Calculated properties

monoclinic HfO2, W_i center, charge -1, spin 1/2, about C1 symmetry, nucleus: O with 3 Hf at 2.13 to 2.21 Å and 1 W at 2.14 Å, 2.14 Å from the atom with the most spin / HSE / smallest-magnitude principal value of the ¹⁷O hyperfine tensor: 2.74 MHz / oxygen-17 hyperfine interaction tensor eigenvalue with the middle absolute value: 5.09 MHz / principal component of A(¹⁷O) with the largest absolute value: -7.63 MHz / core-polarization contribution to the ¹⁷O isotropic hyperfine coupling constant: 1.53 MHz
α-quartz SiO2 (P3_221), B_Si-As_Si complex, charge -1, spin 1/2, about C1 symmetry, nucleus: O with 1 B at 1.46 Å and 1 Si at 1.60 Å, 3.9 Å from the atom with the most spin / HSE (remark: this charge is never the stable one) / smallest-magnitude principal value of the ¹⁷O hyperfine tensor: -0.22 MHz / oxygen-17 hyperfine interaction tensor eigenvalue with the middle absolute value: -0.33 MHz / principal component of A(¹⁷O) with the largest absolute value: -15.1 MHz / core-polarization contribution to the ¹⁷O isotropic hyperfine coupling constant: 3.98 MHz